formula & functional & remark & Fermi-referenced Ta 4f7/2 binding energy of the interior line in the bulk, calibrated using one measured line [eV] \\
\hline
θ-TaN(0001), with a full layer of NH in the places of the next N & r2SCAN ΔSCF on r2SCAN+rVV10 geometries & its lab check passed, but had no case like this; an idealized termination; its calibration, in a metal, may not carry over & 23.52 \\